Simulation summary

- CdCu2 Laves phase in P63/mmc: r²SCAN density of states within about 0.4 eV of the Fermi level 0.340 states/eV per atom